Calculated properties

Within r2SCAN meta-GGA, an O atom (bonded to 1 In and 2 Ga; to 2 In and 2 Ga without the defect; 2.61 Å from the defect) at an O vacancy holding two H (charge +2; as one H on metal and a hydroxyl; the missing O was bonded to 1 In and 3 Zn; nearest metals In at 2.0 Å, Zn at 2.1 Å, Zn at 2.3 Å, Zn at 2.8 Å and Zn at 3.1 Å) in a-InGaZnO (In:Ga:Zn = 3:1:1) (remark: not checked against measurements; a learned potential made the glass; without the cell's charged background, about 0.2 eV higher per unit of positive charge; with the core hole its sign may differ) is found to have an initial-state O 1s binding energy relative to the average for oxygen in the defect-free film of 0.01 eV and a change in the atom's initial-state O 1s binding energy on introducing the defect of 0.09 eV.

Within r2SCAN+rVV10, SiH3Cl adsorbed on amorphous HfO2 with 6.7 OH per nm² (coverage 0.84 per nm², intact) (remark: not checked against measurements; one small patch, and a learned potential made the glass; at best metastable, as a reacted form is lower in r2SCAN+rVV10) is found to have an energy of adsorption, negative when adsorption is favorable of -0.66 eV.

B in place of one N atom 2.4 Å below the N-terminated ε-TaN(10-11) surface was studied in RPBE on rescaled rev-vdW-DF2 geometries (remark: the same calculation in rev-vdW-DF2 missed its lab check on pure metals), where its substitution energy (B taken from gaseous BH3 minus 3/2 H2, N returned to gaseous NH3 minus 3/2 H2) equals 0.18 eV and its segregation energy ΔE$_{seg}$ referenced to a like site 4.8 Å beneath the surface (negative values favour this site) equals -0.37 eV.

Within r2SCAN+rVV10, the band of the rock of SiH2 bonded to C and Cl (mixed with the antisymmetric Si-C stretch of C bonded to four Si; skeletal bend at Si bonded to C, Cl and two Si; one mode per cell) at the reacting site after the step SiH2Cl2(g) → SiH2Cl* + Cl* (at the two atoms of one dimer (bare Si and bare C)) on otherwise H-terminated Si(001)-2×1 (cell covering 2.4 square nanometres) (remark: the product may have lower forms) is found to have a fraction of the band's vibrational character from the assigned motion of 40 %.

gaseous tBuBr (name: tert-butyl bromide) was studied in r2SCAN-D4//ωB97X-D3(BJ) (remark: not checked against measurements), where its ionization energy (adiabatic, cation in loosely held pieces) equals 9.38 eV, its adiabatic electron affinity (anion is a weakly bound complex of fragments) equals 0.83 eV and its vertical detachment energy of the anion (weakly bound fragments) equals 2.77 eV.

the reaction MoO2Cl2* → MoOCl2* + O* on Mo(110) was studied in r2SCAN+rVV10//rev-vdW-DF2 (remark: this method puts whole depositions too far uphill), where its energy of reaction with all species adsorbed separately equals -0.31 eV.

Within rev-vdW-DF2//PBE0-D3(BJ), the gas-phase reaction Al(dmap)I2 → Al(CH3NCH2CH(CH3)O)I2 + CH3 (dmap: 1-dimethylamino-2-propoxide) (remark: not checked against measurements) is found to have a ΔH$_{rxn}$ at 298 K of 299.0 kJ/mol.

Within rev-vdW-DF2, CH$_{3}$NCH$_{2}$ adsorbed at the (011) face of IrSi with Si termination (axis convention b < a < c) (remark: this method missed its lab check) is found to have an E$_{ad}$ (negative = bound) of -1.71 eV and a formation energy referenced to gas-phase CH$_{4}$, NH$_{3}$ and H$_{2}$ of 1.40 eV.

Within HSE06 hybrid DFT, an O atom (bonded to 2 Si at 1.61 to 1.67 Å with an angle of 125°; 2.3 Å from the defect's centre; 0.8 Å into the amorphous Si3N4 from the interface) at a Si dangling bond (backed by two N and one O) with added Cl (charge 0; 0.1 Å into the amorphous SiO2 from the interface) in a stack of layer of SiO$_{2}$ on top of Si$_{3}$N$_{4}$ (remark: one small model of the interface) is found to have a ground-state intrinsic atomic orbital charge q$_{IAO}$ of O of -0.89 e.

Within r2SCAN meta-GGA, a Ga atom (bonded to 4 O; 3.66 Å from the defect) (the higher in shift of 2 such) at an O vacancy holding one H (charge +1; as H on metal; the missing O was bonded to 3 Ga and 1 Zn; nearest metals Ga at 2.1 Å, Zn at 2.2 Å, Ga at 2.4 Å, Ga at 2.5 Å and Ga at 3.1 Å) in low-density a-InGaZnO$_{4}$ model with ρ = 5.53 g·cm⁻³ (remark: not checked against measurements; a learned potential made the glass; the structure isn't a minimum in HSE06; without the cell's charged background, about 0.2 eV higher per unit of positive charge; with the core hole its sign may differ) is found to have an initial-state Ga 1s binding energy relative to the average for gallium in the defect-free film of -0.02 eV and a change in the atom's initial-state Ga 1s binding energy on introducing the defect of 0.20 eV.

the reaction Ta(CH3)* + H* → Ta* + CH4* on Al-terminated Al3Ta(110) was studied in r2SCAN+rVV10//rev-vdW-DF2 (remark: the same calculation in rev-vdW-DF2 missed its lab check; the saddle is only one stage's, and another may be higher; a lower minimum lies just before the saddle; DFT didn't follow the whole path), where its activation energy E$_{a}$ (reference: reactants adsorbed separately) equals 0.35 eV.

Within DD-RSH-CAM, the Sn$_{\mathrm{Al}}$ defect in rhombohedral aluminum fluoride (remark: a charge may not be stable; this method missed its lab check on levels) is found to have an emission FWHM at 300 K for hole capture in charge state 0 of 1.10 eV.

Within r2SCAN on HSE06 geometries, As on O's site in alpha-Al2O3 in R-3c (charge 0, spin 1/2, about C2 symmetry, nucleus: O with 4 Al at 1.85 to 1.95 Å, 2.96 Å from the atom with the most spin, mean of 2 alike) (remark: in a test radical the isotropic part was over 25% off the all-electron value) is found to have a ¹⁷O A$_{iso}$ of -9.34 MHz and a ¹⁷O dipolar hyperfine coupling T (A∥ = a$_{iso}$ + 2T) of -2.56 MHz.

The band of the antisymmetric Si-Cl stretch of Cl bonded to Si (mixed with the skeletal bend at Si bonded to three Cl and O; 2 modes per cell) at the reacting site after the step Hf-O-H* + SiCl4 → Hf-O-SiCl3* + HCl (earlier: HfCl4 binds at O-H and loses Cl as HCl, then H2O replaces the grafted group's Cl with OH, releasing HCl (three times)) on hydroxylated α-cristobalite SiO$_{2}$(101) (single silanols, 4.9 OH/nm²) (cell covering 1.6 square nanometres) was studied in rev-vdW-DF2 (remark: such values missed their lab check in r2SCAN+rVV10; the product may have lower forms), where its ω$_{harm}$ (intensity-weighted mean) equals 579 cm-1.

Within harmonic transition-state theory on optB88-vdW//rev-vdW-DF2, the reaction Al(iPr-amd)Cl2* → Al(iPr-amd)Cl* + Cl* on Al/Co-terminated CoAl(110) (iPr-amd: N,N'-diisopropylacetamidinate) (remark: the same calculation in rev-vdW-DF2 missed its lab check on barriers; the program warned about an electronic state) is found to have a base-10 logarithm of the forward reaction rate constant in s⁻¹ at 200 °C of 11.3, a base-10 logarithm of the forward reaction rate constant in s⁻¹ at 300 °C of 11.6, a base-10 logarithm of the forward reaction rate constant in s⁻¹ at 400 °C of 11.8 and a log10 of the backward rate constant in site⁻¹ s⁻¹ at 300 °C and unit coverages of 3.9.

substitutional Cu on the Al sublattice at the Σ3 (112)/[1$\bar{1}$0] STGB in L1_2 Al$_{3}$Sc (Γ = 1/1.64 atoms/nm²) was studied in DFT (PBEsol) (remark: not checked against measurements; the cut leaves faces that lie above the crystal's plain ones), where its change in ideal work of separation per segregant atom, Rice-Wang thermodynamic model, segregant at its most favourable site on either fracture surface (negative if embrittling) equals -0.18 eV.

C on O's site next to Si on Zr's site in monoclinic ZrO2 in P21/c (charge +2, on the O site with 3 Zr at 2.05 to 2.16 Å, atom: C with 2 O at 1.43 to 1.47 Å, 1 Si at 1.85 Å and 1 Zr at 2.44 Å, part of the defect) was studied in HSE06 ΔSCF on r2SCAN geometries (remark: such values missed their lab check), where its C 1s core-level binding energy shift relative to interstitial C in charge state +4 equals -6.82 eV.

the first reaction intermediate formed when NH$_{3}$ breaks the Si-O bond of SiF$_{3}$-OSiH$_{3}$ (a model cluster for SiO$_{2}$) in water (3 further explicit waters, etchant at 1 mol/L, associative path; at this point: adduct) was studied in B3LYP-D4/C-PCM, where its interatomic distance r(Si-O) for the bond to the departing group equals 1.639 angstrom.

interstitial oxygen in amorphous indium gallium zinc oxide (In:Ga:Zn = 1:3:6) (at a site where it rests at charge 0 as a peroxide ion, with O bonded to Ga at 1.95 Å, Zn at 2.00 Å, Zn at 2.23 Å, and O bonded to In at 2.31 Å, In at 2.36 Å, Fermi level at the conduction band minimum, against ½O2) was studied in r2SCAN meta-GGA (remark: a learned potential made the glass; not checked against measurements, and a related check on crystals missed; one site in one model), where its defect formation energy, q = 0 equals 0.95 eV.

Within r2SCAN+rVV10//rev-vdW-DF2, BH$_{2}$F* dissociation to BH$_{2}$* + F* at the (211) surface of rhodium (remark: not checked against measurements; the slab's lower magnetic state isn't used) is found to have an energy of reaction with all species adsorbed separately of 0.42 eV.

Mo(NtBu)2(NMe2)2 adsorbed on TiN(111), with a full layer of O in the places of the next N (undissociated, 0.68 molecules/nm²) was studied in r2SCAN+rVV10 (remark: an idealized termination; a bond of the surface opens), where its total Bader charge summed over the adsorbate atoms, net of nuclear charge equals 0.28 e and its adsorption-induced work function change equals -2.11 eV.

Within r2SCAN-D4/SMD//B3LYP-D4, the reaction SiH$_{2}$(SiH$_{3}$)-SiH$_{3}$ + H$_{2}$F$_{3}$⁻ (Si-Si cleavage, aqueous, Si cluster model) (explicit solvation by 3 further H2O, 1 mol dm⁻³ etchant, by an associative mechanism) (remark: this method missed its lab check) is found to have a Gibbs free energy of the reactant complex relative to the separated reactants at 25 °C of 28.8 kJ/mol, a first transition-state Gibbs energy referenced to infinitely separated reactants (silicon–fluorine bond formation and 2 hydrogen transfers, 25 °C) of 66.5 kJ/mol, a Gibbs free energy of the intermediate (adduct) relative to the separated reactants at 25 °C of 62.2 kJ/mol, a second transition-state free energy at 25 °C for silicon–silicon bond cleavage with 2 hydrogen transfers, referenced to infinitely separated reactants of 97.1 kJ/mol and a ΔG$_{PC}$ relative to isolated reactants (T = 25 °C) of -46.3 kJ/mol.

Within HSE06 hybrid DFT, free-standing 2H-MoTe$_{2}$ monolayer with Bi at the Te site (remark: not checked against measurements) is found to have a formation energy of the neutral defect relative to solid Bi and solid Te of 1.59 eV.

Within scalar-relativistic ωB97M-V, an isolated H⁰–O⁰ atom pair (lowest electronic state found, head-on collision, vs. center-of-mass energy) (remark: not checked against measurements) is found to have a minimum approach distance at an energy of 1 eV of 0.655 angstrom, a minimum approach distance at an energy of 3 eV of 0.622 angstrom, a minimum approach distance at an energy of 10 eV of 0.545 angstrom, a minimum approach distance at an energy of 30 eV of 0.4367 angstrom, a minimum approach distance at an energy of 100 eV of 0.2953 angstrom and a minimum approach distance at an energy of 300 eV of 0.172 angstrom.

Within r2SCAN-D4//ωB97X-D3(BJ), the appearance of S⁺ from gaseous PS$_{2}$ under electron impact (co-products: PS + 2 e⁻) (remark: not checked against measurements) is found to have a thermochemical onset at 0 K of 13.89 eV.

Within ωB97X-D3(BJ), the transition state for the gas-phase ligand-exchange reaction WF$_{6}$ + Zn(C$_{2}$H$_{5}$)$_{2}$ → W(C$_{2}$H$_{5}$)F$_{5}$ + Zn(C$_{2}$H$_{5}$)F (singlet pathway) is found to have a magnitude of the imaginary wavenumber of 103 cm-1 and a q$_{Hirshfeld}$ (first reactant fragment) of -0.08 e.

Within DD-RSH-CAM, the Fe$_{\mathrm{Ba}}$ defect in tetragonal perovskite barium titanate (remark: the perfect host is probably unstable at 0 K; this charge state isn't settled) is found to have a minimum Fe–O interatomic distance in charge state +2 of 1.81 angstrom, an iron displacement from the lattice site in the +2 charge state of 1.34 angstrom, a minimum Fe–O interatomic distance in charge state +1 of 1.93 angstrom, an iron displacement from the lattice site in the +1 charge state of 1.19 angstrom, a minimum Fe–O interatomic distance in charge state 0 of 2.04 angstrom and an iron displacement from the lattice site in the 0 charge state of 1.16 angstrom.

Within optB86b-vdW, a parallel bilayer of SnS2 on H-MoTe2 sliding from AbA BcA to AbA CaB stacking (stacking notation starts at the bottom, capitals mark anions, common in-plane lattice imposed on the layers) (remark: not checked against measurements; rough, as the gap is nearly or fully closed; sensitive to the choice of valence shells) is found to have an interlayer binding energy (in AbA BcA stacking) of 23.79 meV/Å², a sliding barrier (out of AbA BcA stacking) of 37.27 meV per unit cell, a sliding barrier per area (out of AbA BcA stacking) of 3.344 meV/Å², an interlayer sliding barrier starting from the AbA CaB configuration of 5.21 meV per unit cell and a peak interlayer shear stress (out of AbA BcA stacking) of 635 MPa.

Within optB88-vdW//r2SCAN+rVV10, the reaction [C2H3O2]* + Ru(dmbd)(CO)3 → [C2H3O2]Ru(dmbd)(CO)2* + CO (Ru(dmbd)(CO)3 = tricarbonyl(2,3-dimethylbutadiene)ruthenium) at a full inhibitor layer of acetic acid (bound by AcOH + NH2* → C2H3O2* + NH3; 4.3 per nm²), less one molecule per cell, on amorphous Si$_{3}$N$_{4}$, surface groups: 4.3 NH$_{2}$/nm² + 4.3 NH/nm² (cell footprint 1.16 nm²) (remark: not checked against measurements; an unconfirmed saddle; its edge-sharing tetrahedra may be unusually reactive; one patch of a glass that a learned potential made; the slab has a lower form) is found to have a ΔE$_{TS}$ (vs. separated reactants) of 0.79 eV and an E$_{a}$ from the adsorbed state of 1.74 eV.

tetragonal Au1 Hf2 in I4/mmm (structure optimized with r2SCAN) was studied in DFT (PBEsol), where its product of bulk resistivity and electron mean free path for current along a, with constant mean free path equals 19.2 ×10⁻¹⁶ Ω m², its ρ₀λ product along c (constant mean free path approximation) equals 24.0 ×10⁻¹⁶ Ω m² and its constant-mean-free-path ρλ (harmonic mean over the three principal axes) equals 20.6 ×10⁻¹⁶ Ω m².

CH$_{2}$CH on a NiSi(010) surface terminated by both Ni and Si atoms (indexed with b < a < c) was studied in r2SCAN+rVV10//rev-vdW-DF2 (remark: the same calculation in rev-vdW-DF2 missed its lab check), where its formation energy relative to CH$_{4}$(g) and H$_{2}$(g) equals 1.32 eV.

The reaction Ru(tmm)(CO)3 → Ru(tmm)(CO)2* + CO (Ru(tmm)(CO)3 = tricarbonyl(trimethylenemethane)ruthenium) at a full inhibitor layer of 3-hexyne (bound by hexyne + H* → C6H11*; 2.8 per nm²) on Cu$_{2}$O(100) surface bearing 5.6 bridging OH groups per nm², representing the native oxide of copper (cell footprint 1.43 nm²) was studied in HSE06-D3(BJ)//r2SCAN+rVV10 (remark: not checked against measurements; the separated products may be too high), where its reaction energy between isolated reactants and isolated products equals 2.03 eV.